Relaxed structures from a DFT study of the etch step (*N)2SnF2 + HF(g) + H2O(g) → (*N)SnF3···*NH + H2O(g) (HF adding across the Sn-N back bond, with H2O as the proton's relay; once the site has reacted with 1 HF; Sn in place of the reacting Si atom; the site also has a dative bond to *NH2) on β-Si3N4(0001) with 6.0 NH2 and 6.0 NH per nm²

They can include metastable forms, forms that only their symmetry keeps from distorting, and reference structures, such as a clean host or a free molecule. Many lattices were held, and may come from another functional. Learned potentials proposed many of the starting structures, and made any amorphous part.

A slab (3 F, 47 H, 68 N, 1 O, 44 Si and 1 Sn atoms), relaxed in r2SCAN+rVV10 with the first 60 atoms held:
164
Lattice="13.1581 0 0 -6.5791 11.3953 0 0 0 25" pbc="T T F"
H 10.907 0.976 6
H 6.859 1.361 6
H 1.971 1.461 6
H 4.328 4.775 6
H 0.28 5.159 6
H 8.55 5.26 6
H -2.251 8.573 6
H 6.859 8.958 6
H 1.971 9.058 6
H 4.546 1.866 6.36
H -0.657 2.727 6.36
H 9.269 3.005 6.359
H -2.033 5.664 6.36
H 5.922 6.525 6.36
H 2.689 6.803 6.359
H 4.546 9.463 6.36
H -0.657 10.323 6.36
H -3.89 10.602 6.359
N 8.772 0 7.197
Si 10.487 0.212 7.197
Si 7.731 1.379 7.197
Si 1.52 2.207 7.197
N -0.203 2.392 7.197
N 4.609 2.426 7.197
N 8.752 2.779 7.197
N 2.193 3.798 7.197
Si 3.908 4.011 7.197
Si 1.152 5.177 7.197
Si 8.099 6.006 7.197
N -1.97 6.225 7.197
N 6.376 6.191 7.197
N 2.173 6.577 7.197
N -4.386 7.597 7.197
Si -2.672 7.809 7.197
Si 7.731 8.975 7.197
Si 1.52 9.804 7.197
N -0.203 9.989 7.197
N 4.609 10.023 7.197
N -4.406 10.375 7.197
N 4.386 0 8.649
N 10.985 1.02 8.649
N 1.97 1.372 8.649
N 6.783 1.406 8.649
Si 5.059 1.591 8.649
Si -1.152 2.42 8.649
Si 9.251 3.586 8.649
N -2.193 3.799 8.649
N 4.406 4.818 8.649
N 0.203 5.205 8.649
N 8.549 5.171 8.649
Si -1.52 5.389 8.649
Si 5.427 6.218 8.649
Si 2.672 7.384 8.649
N 4.386 7.597 8.649
N -2.173 8.617 8.649
N 1.97 8.969 8.649
N 6.782 9.003 8.649
Si 5.059 9.188 8.649
Si -1.152 10.017 8.649
Si -3.908 11.183 8.649
N 8.782 0.005 10.116
Si 10.497 0.201 10.104
Si 7.74 1.387 10.098
Si 1.509 2.196 10.123
N -0.227 2.412 10.115
N 4.62 2.415 10.091
N 8.749 2.8 10.096
Si 3.915 4.001 10.117
Si 1.16 5.178 10.112
Si 8.075 6.005 10.101
N -1.942 6.225 10.09
N 6.356 6.192 10.094
N 2.17 6.588 10.095
N 8.775 7.585 10.129
Si -2.662 7.802 10.105
Si 7.746 8.969 10.085
Si 1.513 9.808 10.102
N -0.211 9.979 10.089
N 4.63 10.021 10.093
N -4.363 10.338 10.067
N 2.193 3.787 10.153
N 1.931 1.273 11.505
N 6.806 1.41 11.548
Si 5.088 1.585 11.543
Si -1.243 2.446 11.514
Si -1.497 5.405 11.549
Si 2.673 7.418 11.54
Si 5.08 9.18 11.542
Si -3.864 11.157 11.502
N 11.002 0.993 11.582
Si 9.203 3.631 11.552
N 10.919 3.837 11.596
N 4.397 4.805 11.573
N 0.229 5.184 11.588
N 8.496 5.199 11.571
Si 5.401 6.208 11.552
N 4.388 7.606 11.591
N -2.172 8.595 11.563
N 1.961 8.988 11.554
N 6.81 9.034 11.551
Si -1.146 9.987 11.554
N -2.163 11.384 11.624
N 4.582 2.459 12.903
N 8.732 2.735 12.931
N -2.03 6.251 12.924
N 6.408 6.298 12.928
N 2.203 6.55 12.93
N -0.16 9.991 12.941
N 4.591 10.029 12.938
N -4.368 10.355 12.931
Si 10.458 0.172 13.034
Si 7.722 1.354 13.017
Si 8.086 6.043 13.033
Si 7.776 8.988 12.969
Si 1.529 9.792 13.046
N -0.406 2.557 13.072
Si 3.939 4.029 13.087
Si 1.189 5.195 13.061
Si -2.664 7.828 13.054
N 2.187 11.387 13.123
N -4.385 7.624 13.194
N 2.234 3.866 13.347
Sn 1.617 1.914 13.413
H -0.459 3.517 13.454
H -2.418 5.621 13.625
H -3.64 10.369 13.641
H -0.518 10.647 13.634
H 4.441 1.863 13.714
H -1.025 2.046 13.733
H 9.401 2.843 13.685
H 2.842 6.742 13.698
H 5.9 6.739 13.701
H 4.421 9.36 13.697
N 6.769 1.279 14.445
N 0.122 5.149 14.419
N 8.63 5.206 14.441
N 10.924 0.975 14.5
N 4.591 4.66 14.538
H 5.581 4.866 14.512
H -0.56 5.887 14.536
N -2.18 8.566 14.508
N 1.858 9.019 14.538
N 6.828 9.206 14.496
H 6.525 10.185 14.509
H 8.229 4.302 14.647
H -1.245 8.931 14.608
F 0.554 0.725 14.664
F 2.994 1.224 14.703
H 6.179 2.042 14.745
H 1.354 8.148 14.658
H 5.925 8.57 14.679
F 4.737 7.878 14.779
H 2.814 8.859 14.848
H 11.788 0.694 14.955
H 4.132 5.429 15.011
H -2.836 8.999 15.146
H 7.159 0.769 15.225
H 10.182 1.068 15.18
H 0.568 4.902 15.293
H 8.687 5.777 15.274
H 7.49 9.142 15.277
H -4.156 11.179 15.681
O -4.154 10.306 16.125
H -3.828 10.48 17.012

A slab (2 F, 44 H, 68 N, 44 Si and 1 Sn atoms), relaxed in r2SCAN+rVV10 with the first 60 atoms held:
159
Lattice="13.1581 0 0 -6.5791 11.3953 0 0 0 25" pbc="T T F"
H 10.907 0.976 6
H 6.859 1.361 6
H 1.971 1.461 6
H 4.328 4.775 6
H 0.28 5.159 6
H 8.55 5.26 6
H -2.251 8.573 6
H 6.859 8.958 6
H 1.971 9.058 6
H 4.546 1.866 6.36
H -0.657 2.727 6.36
H 9.269 3.005 6.359
H -2.033 5.664 6.36
H 5.922 6.525 6.36
H 2.689 6.803 6.359
H 4.546 9.463 6.36
H -0.657 10.323 6.36
H -3.89 10.602 6.359
N 8.772 0 7.197
Si 10.487 0.212 7.197
Si 7.731 1.379 7.197
Si 1.52 2.207 7.197
N -0.203 2.392 7.197
N 4.609 2.426 7.197
N 8.752 2.779 7.197
N 2.193 3.798 7.197
Si 3.908 4.011 7.197
Si 1.152 5.177 7.197
Si 8.099 6.006 7.197
N -1.97 6.225 7.197
N 6.376 6.191 7.197
N 2.173 6.577 7.197
N -4.386 7.597 7.197
Si -2.672 7.809 7.197
Si 7.731 8.975 7.197
Si 1.52 9.804 7.197
N -0.203 9.989 7.197
N 4.609 10.023 7.197
N -4.406 10.375 7.197
N 4.386 0 8.649
N 10.985 1.02 8.649
N 1.97 1.372 8.649
N 6.783 1.406 8.649
Si 5.059 1.591 8.649
Si -1.152 2.42 8.649
Si 9.251 3.586 8.649
N -2.193 3.799 8.649
N 4.406 4.818 8.649
N 0.203 5.205 8.649
N 8.549 5.171 8.649
Si -1.52 5.389 8.649
Si 5.427 6.218 8.649
Si 2.672 7.384 8.649
N 4.386 7.597 8.649
N -2.173 8.617 8.649
N 1.97 8.969 8.649
N 6.782 9.003 8.649
Si 5.059 9.188 8.649
Si -1.152 10.017 8.649
Si -3.908 11.183 8.649
N 8.778 -0.001 10.118
Si 10.493 0.2 10.102
Si 7.739 1.384 10.097
Si 1.511 2.197 10.125
N -0.226 2.411 10.113
N 4.623 2.419 10.091
N 8.749 2.795 10.093
N 2.192 3.79 10.149
Si 3.913 4.001 10.109
Si 1.16 5.181 10.11
Si 8.078 6.008 10.097
N -1.942 6.229 10.088
N 6.356 6.191 10.093
N 2.175 6.591 10.098
N 8.775 7.584 10.121
Si -2.666 7.805 10.102
Si 7.744 8.968 10.095
Si 1.51 9.803 10.104
N -0.213 9.981 10.091
N 4.626 10.016 10.099
N -4.364 10.339 10.072
N 1.945 1.287 11.505
N 6.805 1.408 11.547
Si 5.088 1.594 11.548
Si -1.245 2.448 11.507
Si 9.206 3.625 11.546
Si -1.501 5.409 11.546
Si 5.096 9.181 11.548
Si -3.873 11.159 11.512
N 10.978 1.01 11.572
N 10.92 3.841 11.596
N 4.389 4.816 11.561
N 0.223 5.18 11.581
N 8.504 5.193 11.559
Si 5.409 6.208 11.552
Si 2.673 7.411 11.554
N 4.392 7.603 11.633
N -2.183 8.609 11.557
N 1.96 8.98 11.558
N 6.815 9.012 11.556
Si -1.153 9.997 11.553
N -2.168 11.394 11.635
N 4.617 2.492 12.912
N 8.729 2.735 12.926
N 6.419 6.243 12.932
N -2.026 6.267 12.917
N 2.193 6.534 12.941
N -0.158 9.983 12.934
N 4.616 10.066 12.921
N -4.422 10.384 12.939
Si 10.455 0.188 13.03
Si 7.717 1.357 13.017
Si 8.11 6.04 13.018
Si -2.68 7.84 13.04
Si 7.736 8.998 13.029
Si 1.532 9.797 13.039
N -0.411 2.537 13.063
Si 3.918 4.041 13.051
Si 1.177 5.17 13.051
N 2.184 11.391 13.135
N -4.389 7.625 13.173
N 2.222 3.837 13.342
Sn 1.601 1.874 13.429
H -0.458 3.492 13.459
H -2.404 5.636 13.623
H 2.952 6.499 13.623
H -0.525 10.614 13.644
H 4.372 1.87 13.683
H -1.031 2.024 13.72
H 9.385 2.865 13.689
H 6.016 6.839 13.65
H -3.791 10.527 13.723
H 4.743 9.526 13.77
N 6.772 1.284 14.446
N 4.418 4.933 14.448
N 0.101 5.123 14.405
N 8.659 5.203 14.429
N 10.938 0.953 14.504
H -0.56 5.879 14.519
N -2.199 8.574 14.503
N 1.892 9.036 14.532
N 6.775 9.022 14.476
F 3.059 1.206 14.618
H 5.408 5.062 14.606
H 1.712 8.043 14.595
H 6.125 2.008 14.712
H 8.229 4.315 14.653
H -1.264 8.918 14.655
F 0.565 0.818 14.787
H 6.597 9.97 14.801
H 11.82 0.704 14.946
H 2.753 9.265 15.006
H 7.144 0.774 15.234
H 10.215 1.133 15.184
H 7.218 8.51 15.229
H -2.867 8.929 15.167
H 3.949 4.628 15.292
H 0.543 4.877 15.282
H 8.76 5.78 15.254

A slab (3 F, 47 H, 68 N, 1 O, 44 Si and 1 Sn atoms), relaxed in r2SCAN+rVV10 with the first 60 atoms held:
164
Lattice="13.1581 0 0 -6.5791 11.3953 0 0 0 25" pbc="T T F"
H 10.907 0.976 6
H 6.859 1.361 6
H 1.971 1.461 6
H 4.328 4.775 6
H 0.28 5.159 6
H 8.55 5.26 6
H -2.251 8.573 6
H 6.859 8.958 6
H 1.971 9.058 6
H 4.546 1.866 6.36
H -0.657 2.727 6.36
H 9.269 3.005 6.359
H -2.033 5.664 6.36
H 5.922 6.525 6.36
H 2.689 6.803 6.359
H 4.546 9.463 6.36
H -0.657 10.323 6.36
H -3.89 10.602 6.359
N 8.772 0 7.197
Si 10.487 0.212 7.197
Si 7.731 1.379 7.197
Si 1.52 2.207 7.197
N -0.203 2.392 7.197
N 4.609 2.426 7.197
N 8.752 2.779 7.197
N 2.193 3.798 7.197
Si 3.908 4.011 7.197
Si 1.152 5.177 7.197
Si 8.099 6.006 7.197
N -1.97 6.225 7.197
N 6.376 6.191 7.197
N 2.173 6.577 7.197
N -4.386 7.597 7.197
Si -2.672 7.809 7.197
Si 7.731 8.975 7.197
Si 1.52 9.804 7.197
N -0.203 9.989 7.197
N 4.609 10.023 7.197
N -4.406 10.375 7.197
N 4.386 0 8.649
N 10.985 1.02 8.649
N 1.97 1.372 8.649
N 6.783 1.406 8.649
Si 5.059 1.591 8.649
Si -1.152 2.42 8.649
Si 9.251 3.586 8.649
N -2.193 3.799 8.649
N 4.406 4.818 8.649
N 0.203 5.205 8.649
N 8.549 5.171 8.649
Si -1.52 5.389 8.649
Si 5.427 6.218 8.649
Si 2.672 7.384 8.649
N 4.386 7.597 8.649
N -2.173 8.617 8.649
N 1.97 8.969 8.649
N 6.782 9.003 8.649
Si 5.059 9.188 8.649
Si -1.152 10.017 8.649
Si -3.908 11.183 8.649
N 8.78 0.002 10.109
Si 10.495 0.2 10.102
Si 7.744 1.385 10.094
Si 1.507 2.195 10.126
N -0.228 2.412 10.116
N 4.621 2.418 10.09
N 8.749 2.8 10.094
Si 3.909 3.997 10.095
Si 1.155 5.182 10.112
Si 8.078 6.006 10.1
N -1.943 6.226 10.092
N 6.357 6.186 10.093
N 2.173 6.586 10.097
N 8.772 7.584 10.12
Si -2.669 7.803 10.1
Si 7.739 8.97 10.103
Si 1.514 9.805 10.103
N -0.211 9.979 10.09
N 4.624 10.017 10.097
N -4.365 10.341 10.072
N 2.191 3.789 10.153
N 1.95 1.29 11.507
N 6.808 1.412 11.543
Si 5.096 1.577 11.535
Si -1.249 2.447 11.512
Si 5.405 6.221 11.545
Si 2.672 7.413 11.548
Si -3.87 11.157 11.513
N 10.977 1.011 11.571
Si 9.2 3.626 11.554
N 10.915 3.842 11.605
N 4.394 4.812 11.553
N 0.222 5.175 11.587
N 8.485 5.19 11.57
Si -1.504 5.411 11.557
N 4.389 7.602 11.596
N -2.184 8.607 11.553
N 1.967 8.984 11.552
N 6.812 9.023 11.567
Si 5.089 9.182 11.551
Si -1.144 9.988 11.556
N -2.162 11.386 11.629
N 4.613 2.467 12.904
N 8.73 2.731 12.936
N -2.041 6.265 12.933
N 2.206 6.526 12.926
N -0.157 9.969 12.942
N 4.579 10.034 12.928
Si 10.458 0.169 13.027
Si 7.723 1.344 13.012
Si 3.876 3.988 12.971
Si 8.086 6.05 13.027
N 6.382 6.247 12.951
Si -2.7 7.844 13.026
Si 1.539 9.786 13.045
N -4.412 10.412 12.956
N -0.414 2.53 13.072
Si 1.182 5.183 13.056
Si 7.735 9.026 13.053
N 2.188 11.385 13.107
N 8.751 7.631 13.151
N 2.218 3.832 13.345
Sn 1.586 1.843 13.441
H -0.443 3.489 13.462
H -2.47 5.639 13.617
H -0.525 10.606 13.645
H 4.329 1.843 13.663
H -1.051 2.034 13.732
H 9.432 2.795 13.668
H 2.77 6.777 13.744
H 5.965 6.846 13.663
H -3.696 10.408 13.685
H 4.985 9.621 13.772
N 6.78 1.241 14.44
H 5.603 4.75 14.432
N 0.115 5.126 14.41
N 8.625 5.214 14.44
N -2.278 8.728 14.435
N 10.94 0.957 14.494
H 8.292 4.262 14.536
N 4.583 4.716 14.486
H -0.589 5.846 14.503
N 1.867 9.021 14.538
N 6.801 9.142 14.486
F 3.055 1.337 14.693
H 6.099 1.925 14.722
H 1.338 8.171 14.689
H -1.313 8.924 14.653
F 0.568 0.803 14.81
H 4.282 5.76 14.751
H 2.827 8.817 14.801
H 11.814 0.666 14.928
H 6.84 10.063 14.913
F 4.068 7.062 15.082
H 7.152 0.709 15.213
H 10.21 1.027 15.189
H 6.858 8.408 15.186
H 4.306 4.116 15.262
H 0.547 4.896 15.295
H 8.405 5.735 15.283
H -2.827 8.533 15.261
H 5.406 6.975 15.952
O 6.313 6.778 16.315
H 6.254 6.966 17.255

A slab (2 F, 44 H, 68 N, 44 Si and 1 Sn atoms), relaxed in r2SCAN+rVV10 with the first 60 atoms held:
159
Lattice="13.1581 0 0 -6.5791 11.3953 0 0 0 25" pbc="T T F"
H 10.907 0.976 6
H 6.859 1.361 6
H 1.971 1.461 6
H 4.328 4.775 6
H 0.28 5.159 6
H 8.55 5.26 6
H -2.251 8.573 6
H 6.859 8.958 6
H 1.971 9.058 6
H 4.546 1.866 6.36
H -0.657 2.727 6.36
H 9.269 3.005 6.359
H -2.033 5.664 6.36
H 5.922 6.525 6.36
H 2.689 6.803 6.359
H 4.546 9.463 6.36
H -0.657 10.323 6.36
H -3.89 10.602 6.359
N 8.772 0 7.197
Si 10.487 0.212 7.197
Si 7.731 1.379 7.197
Si 1.52 2.207 7.197
N -0.203 2.392 7.197
N 4.609 2.426 7.197
N 8.752 2.779 7.197
N 2.193 3.798 7.197
Si 3.908 4.011 7.197
Si 1.152 5.177 7.197
Si 8.099 6.006 7.197
N -1.97 6.225 7.197
N 6.376 6.191 7.197
N 2.173 6.577 7.197
N -4.386 7.597 7.197
Si -2.672 7.809 7.197
Si 7.731 8.975 7.197
Si 1.52 9.804 7.197
N -0.203 9.989 7.197
N 4.609 10.023 7.197
N -4.406 10.375 7.197
N 4.386 0 8.649
N 10.985 1.02 8.649
N 1.97 1.372 8.649
N 6.783 1.406 8.649
Si 5.059 1.591 8.649
Si -1.152 2.42 8.649
Si 9.251 3.586 8.649
N -2.193 3.799 8.649
N 4.406 4.818 8.649
N 0.203 5.205 8.649
N 8.549 5.171 8.649
Si -1.52 5.389 8.649
Si 5.427 6.218 8.649
Si 2.672 7.384 8.649
N 4.386 7.597 8.649
N -2.173 8.617 8.649
N 1.97 8.969 8.649
N 6.782 9.003 8.649
Si 5.059 9.188 8.649
Si -1.152 10.017 8.649
Si -3.908 11.183 8.649
N 8.779 0 10.117
Si 10.493 0.2 10.103
Si 7.739 1.384 10.097
Si 1.51 2.196 10.126
N -0.227 2.412 10.114
N 4.623 2.419 10.091
N 8.748 2.796 10.093
N 2.191 3.79 10.15
Si 3.912 4 10.109
Si 1.159 5.181 10.11
Si 8.077 6.007 10.097
N -1.944 6.228 10.089
N 6.356 6.19 10.093
N 2.175 6.59 10.097
N 8.774 7.584 10.123
Si -2.667 7.804 10.1
Si 7.743 8.969 10.097
Si 1.512 9.803 10.103
N -0.211 9.98 10.089
N 4.626 10.016 10.1
N -4.362 10.338 10.07
N 1.942 1.282 11.503
N 6.806 1.408 11.547
Si 5.089 1.593 11.546
Si -1.245 2.447 11.51
Si 9.205 3.623 11.548
Si -1.503 5.41 11.549
Si 5.095 9.182 11.55
Si -1.15 9.998 11.55
Si -3.87 11.157 11.511
N 10.974 1.012 11.572
N 10.919 3.841 11.6
N 4.391 4.814 11.562
N 0.221 5.183 11.581
N 8.503 5.193 11.561
Si 5.407 6.207 11.551
Si 2.674 7.41 11.553
N 4.393 7.603 11.63
N -2.18 8.61 11.552
N 1.963 8.98 11.556
N 6.817 9.016 11.561
N -2.165 11.393 11.629
N 4.613 2.485 12.911
N 8.729 2.734 12.927
N 6.416 6.25 12.932
N -2.033 6.266 12.926
N 2.196 6.53 12.94
N -0.157 9.975 12.93
N 4.613 10.064 12.923
N -4.406 10.387 12.944
Si 10.454 0.187 13.03
Si 7.716 1.354 13.019
Si 3.913 4.033 13.048
Si 1.18 5.165 13.048
Si 8.107 6.044 13.017
Si -2.68 7.847 13.028
Si 7.743 9.008 13.033
Si 1.533 9.795 13.038
N -0.409 2.532 13.065
N 2.183 11.389 13.131
N -4.388 7.626 13.182
N 2.219 3.83 13.333
Sn 1.602 1.86 13.432
H -0.451 3.487 13.461
H -2.444 5.631 13.61
H 2.956 6.492 13.621
H 4.365 1.866 13.683
H -1.034 2.024 13.722
H 9.397 2.845 13.683
H 6.006 6.84 13.65
H -3.712 10.431 13.69
H -0.541 10.58 13.653
H 4.838 9.566 13.778
N 4.418 4.924 14.445
N 0.104 5.115 14.402
N 8.651 5.198 14.427
N -2.232 8.714 14.441
N 10.933 0.955 14.504
N 6.785 1.288 14.453
H -0.571 5.861 14.504
N 1.887 9.033 14.533
N 6.779 9.063 14.479
H 8.235 4.295 14.614
H 5.409 5.048 14.596
H 1.71 8.038 14.576
F 3.049 1.261 14.659
H 6.106 1.982 14.719
H -1.258 8.877 14.654
F 0.555 0.786 14.772
H 6.679 10.023 14.806
H 11.812 0.698 14.946
H 2.771 9.242 14.976
H 7.105 0.719 15.221
H 10.204 1.114 15.184
H 7.194 8.524 15.231
H 3.956 4.61 15.289
H 0.545 4.879 15.281
H 8.682 5.76 15.268
H -2.778 8.538 15.272

A slab (3 F, 47 H, 68 N, 1 O, 44 Si and 1 Sn atoms), relaxed in r2SCAN+rVV10 with the first 60 atoms held:
164
Lattice="13.1581 0 0 -6.5791 11.3953 0 0 0 25" pbc="T T F"
H 10.907 0.976 6
H 6.859 1.361 6
H 1.971 1.461 6
H 4.328 4.775 6
H 0.28 5.159 6
H 8.55 5.26 6
H -2.251 8.573 6
H 6.859 8.958 6
H 1.971 9.058 6
H 4.546 1.866 6.36
H -0.657 2.727 6.36
H 9.269 3.005 6.359
H -2.033 5.664 6.36
H 5.922 6.525 6.36
H 2.689 6.803 6.359
H 4.546 9.463 6.36
H -0.657 10.323 6.36
H -3.89 10.602 6.359
N 8.772 0 7.197
Si 10.487 0.212 7.197
Si 7.731 1.379 7.197
Si 1.52 2.207 7.197
N -0.203 2.392 7.197
N 4.609 2.426 7.197
N 8.752 2.779 7.197
N 2.193 3.798 7.197
Si 3.908 4.011 7.197
Si 1.152 5.177 7.197
Si 8.099 6.006 7.197
N -1.97 6.225 7.197
N 6.376 6.191 7.197
N 2.173 6.577 7.197
N -4.386 7.597 7.197
Si -2.672 7.809 7.197
Si 7.731 8.975 7.197
Si 1.52 9.804 7.197
N -0.203 9.989 7.197
N 4.609 10.023 7.197
N -4.406 10.375 7.197
N 4.386 0 8.649
N 10.985 1.02 8.649
N 1.97 1.372 8.649
N 6.783 1.406 8.649
Si 5.059 1.591 8.649
Si -1.152 2.42 8.649
Si 9.251 3.586 8.649
N -2.193 3.799 8.649
N 4.406 4.818 8.649
N 0.203 5.205 8.649
N 8.549 5.171 8.649
Si -1.52 5.389 8.649
Si 5.427 6.218 8.649
Si 2.672 7.384 8.649
N 4.386 7.597 8.649
N -2.173 8.617 8.649
N 1.97 8.969 8.649
N 6.782 9.003 8.649
Si 5.059 9.188 8.649
Si -1.152 10.017 8.649
Si -3.908 11.183 8.649
Si 10.497 0.198 10.104
Si 7.74 1.382 10.097
Si 1.511 2.194 10.127
N -0.226 2.406 10.114
N 4.624 2.421 10.09
N 8.754 2.79 10.092
N 2.192 3.787 10.148
Si 3.913 4.003 10.114
Si 1.158 5.176 10.11
Si 8.077 6.008 10.099
N -1.944 6.228 10.089
N 6.355 6.198 10.099
N 2.172 6.588 10.094
N 8.772 7.59 10.123
Si -2.666 7.804 10.102
Si 7.743 8.974 10.088
Si 1.509 9.803 10.1
N -0.211 9.982 10.091
N 4.625 10.014 10.095
N -4.362 10.34 10.07
N 2.203 11.393 10.124
N 1.94 1.278 11.506
N 6.806 1.399 11.545
Si 5.091 1.599 11.547
Si -1.236 2.445 11.516
Si 9.211 3.627 11.543
Si -1.502 5.406 11.549
Si 5.075 9.179 11.547
Si -3.862 11.162 11.507
N 4.419 0.001 11.626
N 11.001 0.991 11.581
N 10.925 3.835 11.592
N 4.386 4.819 11.566
N 0.22 5.181 11.579
N 8.521 5.197 11.552
Si 5.41 6.207 11.566
Si 2.666 7.399 11.55
N 4.384 7.603 11.635
N -2.171 8.605 11.557
N 1.952 8.973 11.553
N 6.802 9.042 11.557
Si -1.151 9.998 11.554
N 4.62 2.492 12.912
N 8.739 2.725 12.912
N 6.427 6.241 12.928
N -2.025 6.257 12.93
N 2.183 6.536 12.942
N -4.369 10.366 12.936
Si 10.439 0.194 13.034
Si 7.713 1.365 13.018
Si 1.176 5.163 13.049
Si 8.111 6.022 13.027
Si -2.668 7.838 13.037
Si 7.791 8.991 12.969
Si 1.519 9.79 13.02
N -0.17 9.978 12.951
N 4.557 10.023 12.953
N -0.403 2.53 13.069
Si 3.925 4.044 13.066
N 2.166 11.385 13.148
N -4.383 7.616 13.152
N 2.223 3.835 13.324
Sn 1.611 1.872 13.433
H -0.455 3.482 13.473
H -2.444 5.622 13.612
H 2.954 6.485 13.612
H 4.036 9.388 13.57
H 4.377 1.875 13.688
H -1.026 2.002 13.719
H 9.26 3.006 13.733
H -3.646 10.364 13.658
H -0.54 10.619 13.652
H 6.024 6.612 13.79
H 5.942 9.719 14.171
N 6.763 1.311 14.446
N 0.104 5.103 14.404
N 8.69 5.181 14.419
N 2.132 8.988 14.416
N 10.951 0.958 14.494
N 4.372 4.93 14.467
H -0.581 5.839 14.514
N -2.289 8.701 14.467
N 6.798 9.212 14.456
H 1.848 8.035 14.596
F 0.572 0.742 14.731
F 3.054 1.257 14.651
H 6.121 2.053 14.683
H 8.126 4.387 14.698
H -1.327 8.883 14.708
H 5.297 5.214 14.755
H 11.8 0.658 14.963
H 6.531 8.277 15.001
H 10.254 1.295 15.14
H 7.31 9.838 15.08
H 8.788 5.807 15.219
H 7.178 0.892 15.265
H 3.785 4.757 15.271
H 0.543 4.858 15.281
H -2.848 8.421 15.269
H 2.174 9.538 15.263
F 6.31 7.077 15.628
H 7.745 7.271 16.252
O 8.703 7.436 16.488
H 8.736 7.396 17.447

A slab (3 F, 47 H, 68 N, 1 O, 44 Si and 1 Sn atoms), relaxed in r2SCAN+rVV10 with the first 60 atoms held:
164
Lattice="13.1581 0 0 -6.5791 11.3953 0 0 0 25" pbc="T T F"
H 10.907 0.976 6
H 6.859 1.361 6
H 1.971 1.461 6
H 4.328 4.775 6
H 0.28 5.159 6
H 8.55 5.26 6
H -2.251 8.573 6
H 6.859 8.958 6
H 1.971 9.058 6
H 4.546 1.866 6.36
H -0.657 2.727 6.36
H 9.269 3.005 6.359
H -2.033 5.664 6.36
H 5.922 6.525 6.36
H 2.689 6.803 6.359
H 4.546 9.463 6.36
H -0.657 10.323 6.36
H -3.89 10.602 6.359
N 8.772 0 7.197
Si 10.487 0.212 7.197
Si 7.731 1.379 7.197
Si 1.52 2.207 7.197
N -0.203 2.392 7.197
N 4.609 2.426 7.197
N 8.752 2.779 7.197
N 2.193 3.798 7.197
Si 3.908 4.011 7.197
Si 1.152 5.177 7.197
Si 8.099 6.006 7.197
N -1.97 6.225 7.197
N 6.376 6.191 7.197
N 2.173 6.577 7.197
N -4.386 7.597 7.197
Si -2.672 7.809 7.197
Si 7.731 8.975 7.197
Si 1.52 9.804 7.197
N -0.203 9.989 7.197
N 4.609 10.023 7.197
N -4.406 10.375 7.197
N 4.386 0 8.649
N 10.985 1.02 8.649
N 1.97 1.372 8.649
N 6.783 1.406 8.649
Si 5.059 1.591 8.649
Si -1.152 2.42 8.649
Si 9.251 3.586 8.649
N -2.193 3.799 8.649
N 4.406 4.818 8.649
N 0.203 5.205 8.649
N 8.549 5.171 8.649
Si -1.52 5.389 8.649
Si 5.427 6.218 8.649
Si 2.672 7.384 8.649
N 4.386 7.597 8.649
N -2.173 8.617 8.649
N 1.97 8.969 8.649
N 6.782 9.003 8.649
Si 5.059 9.188 8.649
Si -1.152 10.017 8.649
Si -3.908 11.183 8.649
N 8.781 0 10.117
Si 10.498 0.197 10.104
Si 7.741 1.381 10.088
Si 1.508 2.191 10.134
N -0.229 2.407 10.119
N 4.618 2.419 10.087
N 8.749 2.793 10.093
N 2.191 3.786 10.145
Si 3.909 4.003 10.106
Si 1.16 5.178 10.11
Si 8.077 6.007 10.099
N -1.945 6.229 10.088
N 6.357 6.192 10.093
N 2.176 6.588 10.096
N 8.773 7.586 10.122
Si -2.67 7.804 10.099
Si 7.741 8.972 10.096
Si 1.514 9.804 10.1
N -0.211 9.988 10.094
N 4.629 10.015 10.097
N -4.368 10.343 10.073
N 1.927 1.284 11.528
N 6.793 1.394 11.532
Si 5.074 1.59 11.538
Si -1.244 2.444 11.519
Si 9.21 3.625 11.545
Si -1.498 5.408 11.545
N 1.97 8.981 11.549
Si -1.161 10.003 11.547
Si -3.89 11.156 11.524
N 4.398 -0.001 11.63
N 10.983 1.001 11.578
N 10.921 3.84 11.595
N 4.397 4.816 11.554
N 0.221 5.185 11.575
N 8.507 5.19 11.56
Si 5.413 6.209 11.556
Si 2.674 7.406 11.551
N 4.392 7.603 11.641
N -2.185 8.611 11.552
N 6.81 9.019 11.555
Si 5.091 9.185 11.556
N 4.606 2.484 12.91
N 8.725 2.727 12.917
N 6.418 6.228 12.936
N -2.016 6.265 12.926
N 2.174 6.55 12.944
N -0.16 9.973 12.927
N 4.588 10.053 12.936
N -4.394 10.336 12.935
Si 10.447 0.19 13.038
Si 7.729 1.346 12.974
Si 3.912 4.045 13.038
Si 8.107 6.021 13.029
Si -2.691 7.831 13.015
Si 7.727 8.981 13.031
Si 1.528 9.78 13.025
N -0.439 2.54 13.09
Si 1.171 5.173 13.051
N 2.165 11.378 13.132
N -4.389 7.611 13.17
N 2.224 3.843 13.29
Sn 1.555 1.906 13.452
H -0.491 3.499 13.483
H -2.445 5.629 13.601
H 2.932 6.516 13.627
H 6.051 6.874 13.635
H 4.289 1.863 13.656
H -1.078 2.005 13.736
H 9.312 2.891 13.728
H 4.29 9.417 13.673
H -3.784 10.496 13.732
H -0.714 10.035 13.774
H 6.12 2.202 14.421
N 4.405 4.928 14.436
N 0.113 5.09 14.403
N 8.69 5.22 14.441
N 6.741 8.908 14.445
N 10.93 0.976 14.494
N 6.852 1.495 14.496
N -2.183 8.653 14.463
N 2.063 9 14.454
F 0.548 0.593 14.629
H 5.383 5.106 14.609
H -0.591 5.793 14.56
F 3.032 1.24 14.663
H 8.367 4.314 14.75
H 1.804 8.047 14.654
H 6.278 9.778 14.678
H 6.417 0.642 14.831
H -1.271 8.4 14.824
H 11.738 0.6 14.977
H 10.227 1.345 15.128
H 0.474 4.662 15.247
H 8.83 5.825 15.239
H -2.859 8.618 15.215
H 3.903 4.692 15.281
H 7.251 8.575 15.255
H 2.169 9.569 15.282
H 7.875 1.97 15.401
F 8.682 2.364 15.921
H 0.702 1.878 16.049
O 1.181 2.722 16.037
H 2.101 2.436 16.129
